Calculated properties

Co2ZrGe2 (I4/mmm, no. 139) / rSCAN / density of states within about 0.4 eV of the Fermi level 0.621 states/eV per atom
CsKRuI6 (F-43m, no. 216), superlattice with 1/1 periodicity / WC / density of states within about 0.4 eV of the Fermi level 0.835 states/eV per atom / spin polarisation near the Fermi level -39.56 % / largest spin moment on one atom 1.157 μB
Hf3Zr3Ge2N (P31m, no. 157), superlattice with 1/1 periodicity / HLE17 / density of states within about 0.4 eV of the Fermi level 0.834 states/eV per atom
CaLaSe2 (P4/mmm, no. 123) / HSE / density of states within about 0.4 eV of the Fermi level 0.284 states/eV per atom
MgAgHf2Zr2Pd2 (P4mm, no. 99), superlattice with 1/1 periodicity / HSE / density of states within about 0.4 eV of the Fermi level 0.424 states/eV per atom
MgCdTe2 (P-6m2, no. 187), superlattice with 4/4 periodicity / LDA / density of states within about 0.4 eV of the Fermi level 0.161 states/eV per atom
Co4Ni4N (I4/mmm, no. 139), superlattice with 1/1 periodicity / GGA-PBEsol / density of states within about 0.4 eV of the Fermi level 1.324 states/eV per atom / spin polarisation near the Fermi level -58.04 % / largest spin moment on one atom 1.232 μB
ScZr3P2 (I4mm, no. 107) / r²SCAN / density of states within about 0.4 eV of the Fermi level 0.579 states/eV per atom
Hf2Ti2In (Pmmn, no. 59), superlattice with 2/2 periodicity / GGA-PBEsol / density of states within about 0.4 eV of the Fermi level 1.182 states/eV per atom
A15 Nb3Ge (Pm-3n) / MS-B86bl / density of states within about 0.4 eV of the Fermi level 1.081 states/eV per atom
CrMoP2 (P-6m2, no. 187), superlattice with 4/4 periodicity / HSEsol / density of states within about 0.4 eV of the Fermi level 0.302 states/eV per atom
Sc4AuAg2Cd (R-3m) / HSE12s / density of states within about 0.4 eV of the Fermi level 0.570 states/eV per atom
Sn2MoWO8 (Imm2), 1 + 1 superlattice / LDA / density of states within about 0.4 eV of the Fermi level 0.388 states/eV per atom / spin polarisation near the Fermi level 11.67 % / largest spin moment on one atom 1.856 μB
AlGa (Amm2, no. 38), superlattice with 3/3 periodicity / r²SCAN / density of states within about 0.4 eV of the Fermi level 0.361 states/eV per atom
Sr2Mg4CuAu (Amm2), 1 + 1 superlattice / LAK / density of states within about 0.4 eV of the Fermi level 0.496 states/eV per atom
cubic perovskite BaNbO3 (Pm-3m) / HSE / density of states within about 0.4 eV of the Fermi level 0.186 states/eV per atom